Calculated properties

We ran rev-vdW-DF2 on In6 O12 W1 in R-3 (-0.5% axial strain in the [1-100] direction) and found that its calculated minimum direct band gap is 2.135 eV. We ran AM05 on Fe1 Se1 Te1 in Pmn21 (+0.75% axial strain in the [010] direction) and found that its calculated minimum direct band gap is 0.534 eV.